Task: estimate the PBEsol result for the band of the antisymmetric stretch of H bonded to two Si (one mode per cell) at the reacting site after the step Cl* + H* → HCl(g) (with both atoms from the first of two neighbouring top atoms that aren't dimerised (SiH-Cl and SiH-H); each site atom also has an outer H) on Si (001) (2×1 phase, H-capped elsewhere) (supercell cross-section 2.4 nm²) (remark: not checked against measurements; the product may have lower forms; rough, from few k-points).
Answer: integrated IR absorption intensity per cell, summed over both in-plane polarisations 920 km/mol

Q: What does r²SCAN+rVV10 give for the band of the O-H stretch of OH bonded to two Al (the lower in wavenumber of 2 such; one mode per cell) at the reacting site before the step O-H* + SiCl4 → O-SiCl3* + HCl on hydroxyl-terminated α-Al$_{2}$O$_{3}$(0001) (15.3 μ-OH/nm²) (supercell cross-section 1.4 nm²) (remark: not checked against measurements)?
A: The IR intensity per cell with the field normal to the surface is 7.1 km/mol.

Q: What does PBEsol give for the band of the O-H stretch of weakly hydrogen-bonded OH bonded to Si (the lower in wavenumber of 2 such; one mode per cell) at the reacting site after the step O-H* + HfBr4 → O-HfBr3* + HBr on (101) surface of α-cristobalite SiO$_{2}$ with 4.9 Q³ silanols/nm² (supercell cross-section 1.6 nm²) (remark: not checked against measurements; the product may have lower forms; rough, from few k-points)?
A: The integrated IR absorption intensity per cell, summed over both in-plane polarisations is 840 km/mol.

Task: estimate the PBEsol result for the band of the symmetric N-H stretch of weakly hydrogen-bonded NH2 bonded to Si (2 modes per cell) at the reacting site after the step N-H* + Hf(MeCp)2Me(OMe) → N-Hf(MeCp)2(OMe)* + CH4 on β-Si$_{3}$N$_{4}$(0001) with NH$_{2}$ and NH coverages of 6.0 and 6.0 nm⁻² (supercell cross-section 1.5 nm²) (remark: not checked against measurements; the product may have lower forms; rough, from few k-points).
Answer: integrated IR absorption intensity per cell, summed over both in-plane polarisations 130 km/mol

Task: estimate the PBEsol result for the band of the antisymmetric deformation of CH3 bonded to N (mixed with the umbrella of CH3 bonded to N; the higher in wavenumber of 2 such; 2 modes per cell) at the reacting site after the step SiMe3(NMe2) → SiMe3* + NMe2* on clean ($\bar{1}$11) facet of m-HfO$_{2}$ (supercell cross-section 1.3 nm²) (remark: not checked against measurements; the product may have lower forms).
Answer: IR intensity per cell with the field normal to the surface 4.9 km/mol